Q: What does r2SCAN give for orthorhombic CaAu2Al5 (space group Immm)?
A: The electrons per atom (filled shells, Au 5d) is 9.6, the band centre from the Fermi level (filled shells, Au 5d) is -6.25 eV, the electrons per atom (filled shells, Al 3p) is 2.4 and the band centre from the Fermi level (filled shells, Al 3p) is -3.92 eV.

Q: What does r2SCAN+U+rVV10 shifted to the HSE06 gap give for monoclinic vanadium tetrafluoride (space group P21/c)?
A: The refractive index at 589 nm (at 6° from c) is 1.60, the refractive index at 589 nm (along b) is 1.65 and the refractive index at 589 nm (nearly perpendicular to the bc plane) is 1.88.